ordered Hf₀.₅Zr₀.₅O₂ in Pc, lanthanum–fluorine complex (La_Hf–F_O), polar orthorhombic phase, Hf and Zr in alternate (001) planes, charge +1, spin 1/2, on the O site with 1 Hf and 2 Zr at a mean 2.11 Å, about C1 symmetry, nucleus: Zr with 7 O at 2.02 to 2.29 Å, 4.02 Å from the atom with the most spin
functional: DFT-HSE06
remark: a lower, rearranged state exists; the isotropic part is numerically unsure by about 3 MHz; the isotropic part lacks core polarization
smallest-magnitude principal value of the ⁹¹Zr hyperfine tensor: -9.29 MHz
intermediate-magnitude principal value of the ⁹¹Zr hyperfine tensor: -9.48 MHz
largest-magnitude principal value of the ⁹¹Zr hyperfine tensor: -26.0 MHz